With r²SCAN ΔSCF on r²SCAN+rVV10 geometries, we obtain for a surface Zr atom (bonded to 6 O, and to C of the adsorbate; 0.8 Å below the adsorbate-free surface's top heavy atom) beside intact adsorbed AlEt3 on bare monoclinic ZrO2(-111) (coverage 0.75 per nm²) (remark: its lab check passed, but had no case like this; less sure for a transition metal in a compound) a core-level Zr 3d5/2 binding-energy shift (relative to the substrate's own line) of 0.00 eV, an initial-state part of the Zr 3d5/2 shift (relative to the substrate's own line) of 0.06 eV and a final-state (screening) part of the Zr 3d5/2 shift (relative to the substrate's own line) of -0.06 eV.